HSE06 on r2SCAN geometries run on amorphous oxide of Ga and Zn in the atomic ratio 2:1, Zn atom (bonded to 5 O; 2.97 Å from the defect) at an O vacancy holding one H (charge -1; as H on metal; the missing O was bonded to 2 Ga and 1 Zn; nearest metals Ga at 1.7 Å, Zn at 2.0 Å, Ga at 2.5 Å, Zn at 3.0 Å and Ga at 3.1 Å) (remark: such values missed their lab check; a learned potential made the glass; metals trap two of the electrons) finished: quadrupole coupling C_Q of ⁶⁷Zn = -15.6 MHz
r2SCAN+rVV10//rev-vdW-DF2 run on gaseous GaC6H13O3 in the saturated vapor over solid Ga2(C4H7O3)2(Me)4 (C4H7O3 has SMILES COC(=O)C(C)[O-]), molecular crystal, space group P21, 2 formula units per primitive cell (remark: the same calculation in rev-vdW-DF2 missed its lab check on differences between like compounds; melting and decomposition are ignored) finished: mole fraction (at the temperature where the vapor pressure is 1 Torr) = 0.024
r2SCAN run on wurtzite AlN alloyed with In and La at 8.33% and 8.33% of the cation sites, respectively, stress-free, one quasi-random Al40In4La4N48 cell, uniform polarization reversal through the layered hexagonal structure (remark: not checked against measurements) finished: switching barrier = 318.4 meV per formula unit, energy of the reversed state relative to the start, with the dopants left in place = 3.4 meV per formula unit, spontaneous polarization (half the charge switched along c) = 124.8 μC/cm²
r2SCAN+rVV10 run on (101) surface of α-cristobalite SiO2 with 4.9 Q³ silanols/nm², band of the O-H stretch of hydrogen-bonded OH bonded to Si (the lower in wavenumber of 2 such; one mode per cell) at the reacting site after the step Hf-O-H* + InMe3 → Hf-O-InMe2* + CH4 (earlier: HfCl4 binds at O-H and loses Cl as HCl, then H2O replaces the grafted group's Cl with OH, releasing HCl (three times)), 1.6 nm² cell (remark: such values missed their lab check in r2SCAN+rVV10; the product may have lower forms; rough for a hydrogen-bonded group) finished: anharmonic wavenumber (Morse estimate) = 2613 cm-1
r2SCAN run on amorphous oxide of In and Ga in the atomic ratio 1:2, Ga atom (neighbours O at 1.90, 1.98, 2.04 and 2.04 Å; H at 1.57 Å; nearest metal Ga at 3.12 Å; 1.57 Å from the defect) at an O vacancy holding two H (charge 0; as two H on metals; the missing O was bonded to 1 In and 2 Ga; nearest metals Ga at 2.0 Å, Ga at 2.2 Å, In at 2.3 Å, Ga at 2.8 Å and Ga at 3.5 Å) (remark: not checked against measurements; a learned potential made the glass; with the core hole its sign may differ) finished: initial-state Ga 1s binding-energy shift (relative to its element's mean in the defect-free film) = -0.49 eV, initial-state Ga 1s binding-energy shift (relative to the same atom without the defect) = -0.35 eV
rev-vdW-DF2 run on AlH(CH3)2 on hfac-covered Al-terminated θ-CuAl2(001) (2.2 hfac per nm²), 1.83 nm² cell, hfac: hexafluoroacetylacetonate (remark: the layer rearranges into a lower form than its reference; the search may have missed a lower arrangement of the layer) finished: shortest bond from adsorbate Al to surface Al = 2.64 Å, shortest bond from adsorbate C to surface Al = 2.22 Å, shortest bond from adsorbate H to surface Al = 1.71 Å, longest Al-C bond length within the adsorbate = 2.07 Å, Al-H bond length within the adsorbate = 1.75 Å
PBEsol run on cubic diamond (carbon), Ar_i center, neutral (remark: from a small supercell, whose images affect the defect strongly) finished: on-site force constant of Ar (softest direction) = 17.9 eV/Å², on-site force constant of Ar (intermediate direction) = 57.8 eV/Å², on-site force constant of Ar (stiffest direction) = 79.7 eV/Å²
CCSD(T)//ωB97X-D3(BJ) run on the gas-phase dissociative ionization e⁻ + LaEt2(NH2) → LaEt(NH2) + C2H5⁺ + 2 e⁻ (remark: not checked against measurements) finished: thermochemical threshold energy at 0 K = 10.65 eV
rev-vdW-DF2 on r2SCAN+rVV10 geometries run on GeSe2 in non-crystalline form, one Kr atom (remark: not checked against measurements; a learned potential made the glass; in some cells counted from a lower form of the glass) finished: solution energy at the lowest site (from the free gas, negative if bound, median over 5 cells) = -0.19 eV
r2SCAN+rVV10//rev-vdW-DF2 run on reaction RhCp(CO)2* → RhCp(CO)* + CO* on Rh(111) precovered with 5.7 CO per nm², 1.57 nm² cell (remark: the same calculation in rev-vdW-DF2 missed its lab check on clean surfaces' barriers; the slab's lower magnetic state isn't used) finished: activation barrier from the adsorbed reactant = 0.00 eV, energy of the transition state relative to the gas-phase reactant = -3.92 eV
r2SCAN run on monoclinic hafnium oxide, Ni_i center, in its lowest form at each charge (remark: the supercell may bias an open shell's anisotropy; not checked against measurements) finished: lowest principal value of the elastic dipole (positive if it expands the crystal) (charge +1, Fermi level at the valence band top) = 2.7 eV, middle principal value of the elastic dipole (positive if it expands the crystal) (charge +1, Fermi level at the valence band top) = 8.4 eV, highest principal value of the elastic dipole (positive if it expands the crystal) (charge +1, Fermi level at the valence band top) = 11.2 eV
r2SCAN run on α-alumina, (V_O + C_O) complex, net spin 1 μB at charge -1 and 0 μB at charge -2, in a metastable form at charge -2 (remark: such values missed their lab check) finished: relaxation energy (charge -1, from the geometry of charge -2) = 1.19 eV, Huang Rhys factor (charge -1, from the geometry of charge -2) = 21, effective phonon energy (charge -1, along the -1/-2 configuration coordinate) = 45 meV, relaxation energy (charge -2, from the geometry of charge -1) = 1.38 eV, Huang Rhys factor (charge -2, from the geometry of charge -1) = 25, effective phonon energy (charge -2, along the -1/-2 configuration coordinate) = 46 meV
r2SCAN on r2SCAN+rVV10 geometries run on La2Hf2O7 in non-crystalline form, reaction La-O + HF → La-F + H-O of one molecule with one La-O bond, at one 2.4 Å bond picked as typical, with the attacked La bonded to 7 O, and the leaving O to 1 Hf and 2 La at angles of 100° and 106° to the bond (remark: the same calculation in r2SCAN+rVV10 missed its lab check on reaction energies; a learned potential made the glass; other bonds change too; the search is unsure in glasses with a metal; the molecule falls apart with no barrier; the attacked bond doesn't fully break) finished: reaction energy (from the free gas and the empty glass, negative if favourable) = -1.11 eV
r2SCAN ΔSCF run on silicon, (Te_Si + Te_Si) complex, charge 0, atom: Si with 3 Si at 2.33 to 2.34 Å and 1 Te at 2.58 Å, 2.6 Å from the defect (remark: such values missed their lab check; one k-point can split like atoms by about 0.3 eV; the frozen core may make Si's shifts 10 to 20% too large) finished: initial-state part of the Si 2p shift (relative to the perfect crystal) = 0.68 eV
r2SCAN+rVV10 run on metal–ferroelectric–metal stack (P4mm PbTiO3 (001) film, NiAl (001) electrodes with Ni termination, short-circuited), 16 cation planes thick, ending in TiO2 below and PbO above, CsCl-type NiAl strained to fit the film, abrupt single-domain model, polarized toward the top interface, planes counted from the interface that the polarization points away from (remark: not checked against measurements) finished: mean cation Bader charge in cation plane 13 = 2.29 e, mean cation Bader charge in cation plane 14 = 1.43 e, mean cation Bader charge in cation plane 15 = 2.29 e, mean cation Bader charge in cation plane 16 = 1.02 e
r2SCAN on HSE06 geometries run on HfZrO4 [Pc], Cr on Hf's site, polar orthorhombic phase, Hf and Zr in alternate (001) planes, charge -1, spin 3/2, about C1 symmetry, nucleus: O with 2 Zr at 2.08 to 2.21 Å, 1 Cr at 2.21 Å and 1 Hf at 2.24 Å, 2.21 Å from the atom with the most spin finished: quadrupole coupling eQVzz/h of ¹⁷O = -1.83 MHz, net spin on the atom (in its Voronoi cell) = 0.018 electrons
transition-state theory on r2SCAN+rVV10 run on amorphous As2Se3, reaction As-Se + NH3 → As-NH2 + H-Se of one molecule with one As-Se bond, at one 2.43 Å bond picked for a low transition state and for a low product, with the attacked As bonded to 3 Se, and the leaving Se to 2 As at an angle of 91° to the bond (remark: not checked against measurements; a learned potential made the glass; no tunnelling or back reaction) finished: log10 of the prefactor in s⁻¹ (including the zero-point term, 25 °C) = 14.8, log10 of the rate constant in s⁻¹ (once the molecule is beside the bond, 400 °C) = 5.6, log10 of the rate per bond in s⁻¹ (in equilibrium with the gas at 1 bar, 400 °C) = -0.3, log10 of the prefactor in s⁻¹ (including the zero-point term, 400 °C) = 13.3, log10 of the rate constant in s⁻¹ (once the molecule is beside the bond, 900 °C) = 8.5, log10 of the rate per bond in s⁻¹ (in equilibrium with the gas at 1 bar, 900 °C) = 2.1
rev-vdW-DF2 run on unmodified niobium (110), ordered monolayer of the carboxylic acid C13H26O2 (R-COOH → RCOO* + ½ H2, R = dodecyl), 5.21 molecules per nm², 2 per cell (remark: this kind of calculation missed its lab check; such tilts were far too large; a carboxylate has bent over, and binds through its carbon too) finished: mean tilt of the tails from the surface normal = 30 degrees
LAK on r2SCAN geometries run on amorphous oxide of In and Zn in the atomic ratio 1:3, O atom (bonded to 2 In and 2 Zn at 1.89 to 2.19 Å), defect-free, quenched sample 6 (remark: such values missed their lab check; a learned potential made the glass) finished: quadrupole coupling C_Q of ¹⁷O = 0.64 MHz
r2SCAN+rVV10 run on tetragonal-phase (P4mm) BaTiO3 (001) capacitor with a SrO-ended SrRuO3(001) lower electrode and a Pd(001) upper electrode, shorted, 17 cation planes thick, ending in TiO2, cubic perovskite SrRuO3 and fcc Pd strained to fit the film, abrupt single-domain model, polarized away from the top interface (remark: not checked against measurements) finished: out-of-plane strain in the film's middle (relative to the bulk at the same in-plane lattice) = -0.2 %, mean out-of-plane polar cation-anion offset in the bulk = 0.14 Å
LAK on r2SCAN geometries run on a-InGaZnO4 (cooling rate 3 K/ps), O atom (bonded to 2 Ga and 1 Zn; 2.69 Å from the defect) at an O vacancy holding one H (charge -1; as H on metal; the missing O was bonded to 1 In, 1 Ga and 1 Zn; nearest metals Ga at 1.6 Å, In at 1.9 Å, Zn at 1.9 Å, Ga at 3.2 Å and In at 3.5 Å) (remark: such values missed their lab check; a learned potential made the glass; metals trap two of the electrons, and in HSE06 such forms are almost never as stable as charge +1; includes a lasting rearrangement of the glass) finished: quadrupole coupling C_Q of ¹⁷O = 5.48 MHz
harmonic transition-state theory on RPBE//rev-vdW-DF2 run on Langmuir–Hinshelwood step WCl6* + BH2* → WCl5* + BH2Cl* on W(110) (remark: only an estimate, as no saddle converged; further bonds break past the saddle) finished: log10 of the forward rate constant in s⁻¹ (200 °C, per site at unit coverages) = 12.2, log10 of the forward rate constant in s⁻¹ (300 °C, per site at unit coverages) = 12.3, log10 of the forward rate constant in s⁻¹ (400 °C, per site at unit coverages) = 12.3, log10 of the backward rate constant in s⁻¹ (300 °C, per site at unit coverages) = -7.7
r2SCAN+rVV10 run on single Bi adatom at a close-packed step on vicinal Ir(100) finished: distance to the nearest Ir atom (at the step's foot) = 2.79 Å, Bader charge (at the step's foot) = 0.64 e, magnitude of its Hirshfeld spin moment (at the step's foot) = 0.00 μB
B3LYP-D4/C-PCM run on the first transition state in the aqueous oxidation of the Si-H bond of SiH(SiH3)(OH)-H (a cluster model of silicon) by H2O2, 3 further explicit waters, etchant at 1 mol/L, multistep oxidation; at this point: Si-O forms and H transfer finished: Si-H distance (bond to the leaving group) = 1.490 Å, magnitude of the imaginary frequency = 231 cm-1, Si-O distance (forming bond) = 1.976 Å, angle between the forming bond and the bond to the leaving group = 87 degrees